| formula | space group | method | density of states N(E) averaged over approximately EF ± 0.2 eV [states/eV per atom] |
|---|---|---|---|
| monoclinic NbWMoS₆ | #8 | vdW-DF-C09 | 0.335 |